{"compound": "the gas-phase reaction HfCpCl3 + B(OH)(OSiH3)2 → Hf(OB(OSiH3)2)Cl3 + CpH", "system": "second reactant: a molecular model of boron's hydroxyl; surface modeled: silica", "method": "ωB97M-V//ωB97X-D3(BJ)", "remark": "not checked against measurements; another of the model's groups binds in the highest saddle, which may lie too low; part of the path wasn't followed, so the barrier may be higher", "Δ‡H at 298 K (singlet PES, referenced to separated reactants) [kJ mol⁻¹]": 62.6}